HSE06 on r2SCAN geometries predicts that a Ga atom (bonded to 5 O; to 4 O without the defect; 2.54 Å from the defect) at interstitial H (charge -1; as a hydroxyl; nearest metals Ga at 2.5 Å, In at 2.6 Å, In at 2.9 Å, Ga at 2.9 Å and In at 3.0 Å) in low-density amorphous InGaZnO<sub>4</sub> (5.24 g/cm³) (remark: such values missed their lab check; a learned potential made the glass; metals trap two of the electrons, and in HSE06 such forms are almost never as stable as charge +1; includes a lasting rearrangement of the glass; the sign means little, as η is near 1) has a quadrupole coupling C_Q of ⁷¹Ga of 20.6 MHz.